DFT results

RbMgAuSe₂ (#67) | WC | formation energy per atom: -0.93 eV atom⁻¹
CaYPt4Zn2 (P-6m2) | optB88-vdW | formation energy per atom: -0.89 eV atom⁻¹
AgPSnS₄ (#74) | DFT-r2SCAN | formation energy per atom: -0.19 eV atom⁻¹
Ag3NbSe4 (P-43m) | optB88-vdW | formation energy per atom: -0.36 eV atom⁻¹
PtZn2Al (P63/mmc) | DFT-r2SCAN | formation energy per atom: -0.58 eV atom⁻¹
Sn₂SSeTe₂ (#156) | r2SCAN+rVV10 | formation energy per atom: -0.28 eV atom⁻¹
InGaSb2P4 (Amm2) | DFT-r2SCAN | formation energy per atom: 0.03 eV atom⁻¹
Ti₂Mo₂SSe₇ (#156) | r2SCAN+rVV10 | formation energy per atom: -0.97 eV atom⁻¹
OsPSb (#31) | PET-OMat-S+D3(BJ) (machine-learned potential) | formation energy per atom: -0.29 eV atom⁻¹
Ba3FeBi2O9 (P-3m1) | DFT-PBEsol | formation energy per atom: -1.92 eV atom⁻¹
La₃CuO₆ (#10) | DFT-PBEsol | formation energy per atom: -2.78 eV atom⁻¹
Cs₂KIn₂I₅ (#12) | DFT-r2SCAN | formation energy per atom: -1.36 eV atom⁻¹
Ac₄N₂Se₃ (#12) | DFT-HSE06 (remark: doubtful: it includes the strain energy of another functional's geometry) | formation energy per atom: -1.91 eV atom⁻¹
CdSn2I3Br3 (Cm) | r2SCAN+rVV10 | formation energy per atom: -0.95 eV atom⁻¹
SrPb₄Se₅ (#71) | GAM | formation energy per atom: -0.70 eV atom⁻¹
CdP4 (P21/c) | r2SCAN+D4 | formation energy per atom: -0.14 eV atom⁻¹